First-principles data

With DFT (r2SCAN), we obtain for Ta at the Σ7 (321)[-111] symmetric tilt grain boundary in fcc Rh (substituting for Rh, 1.23 solute atoms per nm²) a minimum Ta–Rh separation of 2.63 Å, a Ta solute Bader net charge of 1.63 e and a change in grain boundary normal expansion with respect to the clean boundary of 0.03 Å.